Simulation summary

orthorhombic Ba<sub>2</sub>Pt<sub>4</sub>Ga<sub>3</sub>Sb [C222], neutral vacancy on the Ga sublattice (V<sub>Ga</sub>) (4-fold site), 30-atom cell / r2SCAN / density of states within about 0.4 eV of the Fermi level 0.440 states/eV per atom
AgInSe2 [R-3m], Ta substituting for Ag, 1 in 13 / PBEsol / density of states within about 0.4 eV of the Fermi level 0.248 states/eV per atom
orthorhombic Ba<sub>2</sub>Ga<sub>3</sub>Si [Fmmm], neutral Ga-on-Si antisite (Ga<sub>Si</sub>), 24-atom cell / PBEsol / density of states within about 0.4 eV of the Fermi level 0.561 states/eV per atom
Pd2CoCuO4 [P2/m] / SOGGA11 / density of states within about 0.4 eV of the Fermi level 0.618 states/eV per atom / spin polarisation near the Fermi level -15.20 % / largest spin moment on one atom 0.539 μB
hexagonal Au<sub>2</sub>ZnGa<sub>2</sub> [P6<sub>3</sub>/mmc] / PBEsol / density of states within about 0.4 eV of the Fermi level 0.355 states/eV per atom
hexagonal Cu<sub>3</sub>Sn [P6<sub>3</sub>/mmc], Mg substituting for Sn (Mg<sub>Sn</sub>), 1 in 6 / r2SCAN+SOC / density of states within about 0.4 eV of the Fermi level 0.280 states/eV per atom
tetragonal Ca<sub>4</sub>PdAg [P4/mcc] / HSE06 / density of states within about 0.4 eV of the Fermi level 0.600 states/eV per atom
trigonal Ti<sub>2</sub>CoNi<sub>2</sub>Si<sub>4</sub> [P-3m1], neutral Co-on-Ti antisite (Co<sub>Ti</sub>), 36-atom cell / r2SCAN / density of states within about 0.4 eV of the Fermi level 0.345 states/eV per atom / spin polarisation near the Fermi level 15.47 % / net spin moment of the cell 1.393 μB / largest spin moment on one atom 1.933 μB
tetragonal Sr<sub>3</sub>Ir<sub>4</sub>Sn<sub>4</sub> [I-42m] / vdW-DF-C09 / density of states within about 0.4 eV of the Fermi level 0.482 states/eV per atom
rhombohedral Sc<sub>4</sub>Rh<sub>2</sub>PtGa [R-3m], neutral vacancy on the Ga sublattice (V<sub>Ga</sub>), 32-atom cell / SG4 / density of states within about 0.4 eV of the Fermi level 0.571 states/eV per atom
tetragonal MgZr<sub>3</sub> [P4/mmm] / SOGGA / density of states within about 0.4 eV of the Fermi level 1.000 states/eV per atom
hexagonal MgAlB<sub>4</sub> [P6/mmm], Sn substituting for Mg (Sn<sub>Mg</sub>), 1 in 4 / HSE06 / density of states within about 0.4 eV of the Fermi level 0.090 states/eV per atom
rhombohedral Sc<sub>4</sub>AuCu<sub>2</sub>Ga [R-3m], Pt substituting for Au (Pt<sub>Au</sub>), 1 in 4 / v2-sregTM / density of states within about 0.4 eV of the Fermi level 0.726 states/eV per atom
tetragonal TaMn<sub>2</sub>Ga [P4/mmm], Zn substituting for Ga (Zn<sub>Ga</sub>), 1 in 8 / PBEsol / density of states within about 0.4 eV of the Fermi level 0.686 states/eV per atom / spin polarisation near the Fermi level -56.66 % / net spin moment of the cell 17.49 μB / largest spin moment on one atom 1.339 μB
cubic Cu<sub>2</sub>In [Fd-3m], Cd substituting for In (Cd<sub>In</sub>), 1 in 8 / LDA (remark: doubtful) / density of states within about 0.4 eV of the Fermi level 0.334 states/eV per atom
Ti2GaN [P63/mmc], In substituting for Ga, 1 in 8 / GAM / density of states within about 0.4 eV of the Fermi level 0.452 states/eV per atom
monoclinic Zr<sub>5</sub>C<sub>4</sub>N [C2/m], Si substituting for C (Si<sub>C</sub>) (site 2 of 2), 1 in 12 / SG4 / density of states within about 0.4 eV of the Fermi level 0.210 states/eV per atom
Pd5Sn [Cmmm], neutral Sn-on-Pd antisite (site 1 of 3), 36-atom cell / HISS / density of states within about 0.4 eV of the Fermi level 0.322 states/eV per atom
MnFe2Si [Fm-3m], Mg substituting for Si, 1 in 8 / r2SCAN+rVV10 (remark: doubtful: the run may have ended in a false, metastable or unconverged electronic or spin state) / density of states within about 0.4 eV of the Fermi level 1.010 states/eV per atom / spin polarisation near the Fermi level -11.03 % / net spin moment of the cell 43.5 μB / largest spin moment on one atom 2.376 μB
cubic Ba<sub>2</sub>MgSbO<sub>6</sub> [Fm-3m] / r2SCAN / density of states within about 0.4 eV of the Fermi level 0.658 states/eV per atom
Zr4CoP [P4/mcc], Rh substituting for Co, 1 in 4 / LDA / density of states within about 0.4 eV of the Fermi level 0.993 states/eV per atom
monoclinic Ti<sub>7</sub>CN<sub>6</sub> [C2/m], neutral vacancy on the Ti sublattice (V<sub>Ti</sub>) (site 1 of 4), 42-atom cell / SG4 / density of states within about 0.4 eV of the Fermi level 0.351 states/eV per atom
PtAg3 [Pm-3m] / HISS / density of states within about 0.4 eV of the Fermi level 0.214 states/eV per atom
tetragonal Sc<sub>2</sub>Zr<sub>2</sub>Ag [I4/mmm] / LDA / density of states within about 0.4 eV of the Fermi level 1.238 states/eV per atom
TiAl7 [P2/m] / r2SCAN / density of states within about 0.4 eV of the Fermi level 0.449 states/eV per atom
rhombohedral Co<sub>3</sub>Ni<sub>2</sub>Cu<sub>3</sub> [R3m], Mn substituting for Co (Mn<sub>Co</sub>) (next to 9 Co and 3 Cu), 16.7% Mn / PBEsol / density of states within about 0.4 eV of the Fermi level 1.076 states/eV per atom / spin polarisation near the Fermi level -29.96 % / net spin moment of the cell 7.503 μB / largest spin moment on one atom 1.639 μB
trigonal Ti<sub>3</sub>S<sub>4</sub>Se<sub>2</sub> [P3m1] / SG4 / density of states within about 0.4 eV of the Fermi level 0.278 states/eV per atom
triclinic WAl<sub>4</sub> [P1], Bi substituting for W (Bi<sub>W</sub>) (11-fold site), 1 in 6 / TPSS / density of states within about 0.4 eV of the Fermi level 0.312 states/eV per atom
tetragonal K<sub>3</sub>ZnF<sub>6</sub> [I4/m], neutral F self-interstitial (F<sub>i</sub>), 30-atom cell / LDA / density of states within about 0.4 eV of the Fermi level 0.658 states/eV per atom
Ti2InN [R3m] / HSE06 / density of states within about 0.4 eV of the Fermi level 0.397 states/eV per atom
cubic Laves phase TiCo<sub>2</sub>, Mg substituting for Co (Mg<sub>Co</sub>), 1 in 16 / LDA / density of states within about 0.4 eV of the Fermi level 1.417 states/eV per atom
orthorhombic Co<sub>4</sub>NiAl<sub>3</sub> [Cmmm] / LDA / density of states within about 0.4 eV of the Fermi level 0.860 states/eV per atom / spin polarisation near the Fermi level -16.48 % / largest spin moment on one atom 0.331 μB